{"compound": "RbCuNi2S4", "space_group": "C2/m", "method": "DFT-r2SCAN", "net magnetic moment μ [Bohr magnetons per atom]": 0.00}